ScInGe (scandium indium germanide) [Cmcm]
functional: DFT (PBEsol)
lowest zone-centre optic mode frequency (negative when imaginary): 58.42 cm⁻¹

Nb2Sn3S10 [C2/m]
functional: rVV10
lowest zone-centre optic mode frequency (negative when imaginary): -88.85 cm⁻¹